{"formula": "α-quartz SiO2", "sg": "P3221", "case": "vacancy of Si next to interstitial H, charge +1, spin 1, about C1 symmetry", "xc": "r2SCAN on HSE06 geometries", "net spin on all the H atoms [electrons]": 0.00, "net spin on all the O atoms [electrons]": 2.00, "net spin on all the Si atoms [electrons]": 0.00}